Computed values

When an atomically thin sheet of PdNb$_2$S$_2$Se$_4$ in C2/m (N = 2 layers) is calculated with r2SCAN+rVV10, the cleavage energy E$_{cl}$ is 0.40 J m-2.